Computed values

- Nb3V2N5 (R-3m), at 4 GPa: GGA-PBEsol average DOS within approximately ±0.2 eV of the Fermi level 0.592 states/eV per atom